Calculated properties

When ScAg6Si2 (space group P4/mmm) is calculated with DFT-r2SCAN, the imaginary part of the interband dielectric function at 3 eV is 9.6 and the imaginary part of the interband dielectric function at 5 eV is 6.0. We ran r2SCAN+rVV10 on RbTiICl4 (space group C2/m) and found that its electron occupation of the 4p subshell per rubidium atom is 6.0, its VBM-referenced center of mass of the occupied Rb 4p partial DOS is -9.34 eV, its electron occupation of the 3d subshell per titanium atom is 2.5, its electron occupation of the 5p subshell per iodine atom is 5.5, its VBM-referenced center of mass of the occupied I 5p partial DOS is -0.45 eV and its electron occupation of the 3p subshell per chlorine atom is 5.4.